DFT results

DFT (PBEsol) predicts that a nanosheet of BrFeNiP (uniaxially strained in-plane by +1.6%, normal to a shortest lattice vector, remaining dimensions unchanged) has a frequency of the lowest Γ-point optical mode (negative values denote imaginary frequencies) of 94.21 1/cm. DFT-LDA predicts that a nanosheet of GeSeSnTe (-1.6% in-plane uniaxial strain perpendicular to the shortest lattice vector) has a strain energy per atom of 0.760 meV/atom and a σ2D (uniaxial, tensile positive) of -0.302 N/m. hybrid DFT (HSE06) gives AlCu2InO4 (space group P-3m1) (cell parameters taken from Cu2GaAlO4) a calculated minimum direct band gap of 3.514 eV. DFT (PBEsol) gives Al2GaInSb4 (space group Cm) (+1% strain applied along the [001] axis) an a of 14.55 Å, a unit-cell edge length b of 4.391 Å, a unit cell dimension c of 7.710 Å, a crystallographic density Dx of 4.967 g cm⁻³, a mean nearest-neighbor separation of 2.671 Å and a shortest In–X distance (X in the first shell) of 2.784 Å. DFT (PBE) predicts that Mg3CdZn4O8 (space group Pm) (+1.5% shear strain between [001] and [010]) has a calculated bandgap energy of 1.23 eV. DFT (r2SCAN) gives BaO6PbZr2 (space group Pmm2) a first-shell Ba bond distance (max.) of 3.145 Å. DFT (PBEsol) gives TiNiSi2 (space group P4/mmm) an electronic density of states near the Fermi level (within about 0.2 eV) of 0.493 states/eV per atom and an average vF of 4.176 10⁵ m/s. HSE06@PBE gives GeO8Si3 (space group C2/m) ((010)-plane biaxial strain: +2%) a calculated bandgap energy of 5.82 eV.